First-principles data

tetragonal TaVO5 in P4/n, tetragonal was studied in DFT (r2SCAN), where its heat capacity per unit mass at constant volume and 298 K equals 0.409 J/(g K). Within DFT (r2SCAN), Cu2Al2SeS3 in C2 is found to have a heat capacity per unit mass at constant volume and 298 K of 0.492 J/(g K). Within DFT (r2SCAN), orthorhombic Sc2S3 in Fddd, orthorhombic is found to have a heat capacity per unit mass at constant volume and 298 K of 0.600 J/(g K). Within DFT (r2SCAN), spinel HgAl2S4 is found to have a heat capacity per unit mass at constant volume and 298 K of 0.401 J/(g K). Within r2SCAN+U, tetragonal La2Ni2O5 in P42/m, tetragonal is found to have a heat capacity per unit mass at constant volume and 298 K of 0.376 J/(g K). tetragonal K2PbP4O12 in I-4, tetragonal was studied in DFT (r2SCAN), where its heat capacity per unit mass at constant volume and 298 K equals 0.529 J/(g K). Within DFT (r2SCAN), orthorhombic Li4SrCaSi2O8 in Pbcm, orthorhombic is found to have a heat capacity per unit mass at constant volume and 298 K of 0.808 J/(g K). Within DFT (r2SCAN), lithium niobite (LiNbO2) is found to have a heat capacity per unit mass at constant volume and 298 K of 0.561 J/(g K). tetragonal GeVO4 in I-4, tetragonal was studied in r2SCAN+U, where its heat capacity per unit mass at constant volume and 298 K equals 0.569 J/(g K). Cd4OF6 in P42/nmc was studied in DFT (r2SCAN), where its heat capacity per unit mass at constant volume and 298 K equals 0.420 J/(g K). Within r2SCAN+rVV10, triclinic Cs2PbO2 in P-1, triclinic is found to have a heat capacity per unit mass at constant volume and 298 K of 0.228 J/(g K). AgNiRuF6 in P-31c was studied in r2SCAN+U, where its heat capacity per unit mass at constant volume and 298 K equals 0.504 J/(g K).